Computed values

SrO/Al2O3-doped SiO2 glass (12.6 mol% SrO and 5.3 mol% Al2O3) was studied in r²SCAN+rVV10 (remark: a learned potential made the glass), where its mass density equals 2.626 g/cm^3, its Young's modulus E equals 69.1 GPa, its ⟨CN_cation⟩ equals 4.34, its mean bond length equals 1.818 angstrom and its energy of formation from the elements equals -3.04 eV atom⁻¹.

Within r²SCAN+rVV10, Se82In11Sn7 glass (remark: a learned potential made the glass) is found to have a mass density of 4.796 g/cm^3, a Young's modulus E of 19.5 GPa, a ⟨CN⟩ of 2.61, a mean bond length of 2.531 angstrom and an energy of formation from the elements of -0.155 eV atom⁻¹.

Within DFT (r2SCAN), non-crystalline Co78Zr12B10 (remark: a learned potential made the glass) is found to have a mass density of 8.260 g/cm^3, a ⟨CN⟩ of 12.1, a mean bond length of 2.534 angstrom and an energy of formation from the elements of -0.0154 eV atom⁻¹.

Within DFT (r2SCAN), Mo71B24N5 glass (remark: a learned potential made the glass) is found to have a mass density of 9.056 g/cm^3, a ⟨CN⟩ of 11.8, a mean bond length of 2.673 angstrom and an energy of formation from the elements of -0.0137 eV atom⁻¹.

amorphous Si77Sr14Mg9 oxide was studied in r²SCAN+rVV10 (remark: a learned potential made the glass), where its mass density equals 2.675 g/cm^3, its Young's modulus E equals 68.1 GPa, its ⟨CN_cation⟩ equals 4.38, its mean bond length equals 1.863 angstrom and its energy of formation from the elements equals -3.04 eV atom⁻¹.

Sb50Se33Ge17 glass was studied in r²SCAN+rVV10 (remark: a learned potential made the glass), where its mass density equals 5.499 g/cm^3, its Young's modulus E equals 27.0 GPa, its ⟨CN⟩ equals 2.90, its mean bond length equals 2.686 angstrom and its energy of formation from the elements equals -0.0269 eV atom⁻¹.

amorphous Zn44Ge30W20In6 oxide was studied in r²SCAN+rVV10 (remark: a learned potential made the glass), where its mass density equals 5.482 g/cm^3, its Young's modulus E equals 63.2 GPa, its ⟨CN_cation⟩ equals 4.51, its mean bond length equals 1.902 angstrom and its energy of formation from the elements equals -1.84 eV atom⁻¹.

Within r²SCAN+rVV10, amorphous Si95Al5 oxynitride with 30% N (remark: a learned potential made the glass) is found to have a mass density of 2.523 g/cm^3, a Young's modulus E of 112 GPa, a ⟨CN_cation⟩ of 4.00, a mean bond length of 1.673 angstrom and an energy of formation from the elements of -2.29 eV atom⁻¹.

Within a learned potential, Ta0.45Si0.35Y0.2O1.06N0.71 glass is found to have a mass density of 5.943 g/cm^3, a number density (ρ_N) of 72.93 atoms/nm³ and a ⟨CN_cation⟩ of 5.158.

Within r²SCAN+rVV10, amorphous Si62La17B16Y5 oxide (remark: a learned potential made the glass) is found to have a mass density of 3.257 g/cm^3, a Young's modulus E of 64.6 GPa, a ⟨CN_cation⟩ of 4.46, a mean bond length of 1.888 angstrom and an energy of formation from the elements of -3.08 eV atom⁻¹.

amorphous Pb50Bi28Nb12W10 oxide was studied in r²SCAN+rVV10 (remark: a learned potential made the glass), where its mass density equals 7.578 g/cm^3, its Young's modulus E equals 31.5 GPa, its ⟨CN_cation⟩ equals 4.78, its mean bond length equals 2.231 angstrom and its energy of formation from the elements equals -1.71 eV atom⁻¹.

Within r²SCAN+rVV10, SiO2-Y2O3-Al2O3 glass (molar ratio 69.3:19.6:11.1) (remark: a learned potential made the glass) is found to have a mass density of 3.374 g/cm^3, a Young's modulus E of 92.0 GPa, a ⟨CN_cation⟩ of 4.75, a mean bond length of 1.925 angstrom and an energy of formation from the elements of -3.27 eV atom⁻¹.

Within r²SCAN+rVV10, Zr0.62La0.38O1.27N0.36 glass (remark: a learned potential made the glass) is found to have a mass density of 5.702 g/cm^3, a Young's modulus E of 104 GPa, a ⟨CN_cation⟩ of 6.15, a mean bond length of 2.285 angstrom and an energy of formation from the elements of -3.21 eV atom⁻¹.

Within r²SCAN+rVV10, Bi2O3-PbO-TiO2 glass (molar ratio 23.5:45.7:30.9) (remark: a learned potential made the glass) is found to have a mass density of 7.644 g/cm^3, a Young's modulus E of 49.1 GPa, a ⟨CN_cation⟩ of 4.97, a mean bond length of 2.234 angstrom and an energy of formation from the elements of -1.90 eV atom⁻¹.

non-crystalline Mo62B28Si10 was studied in DFT (r2SCAN) (remark: a learned potential made the glass), where its mass density equals 8.455 g/cm^3 and its energy of formation from the elements equals -0.0876 eV atom⁻¹.

Within r²SCAN+rVV10, Se80Ge15Te5 glass (remark: a learned potential made the glass) is found to have a mass density of 4.315 g/cm^3, a Young's modulus E of 13.3 GPa, a ⟨CN⟩ of 2.30, a mean bond length of 2.390 angstrom and an energy of formation from the elements of -0.0494 eV atom⁻¹.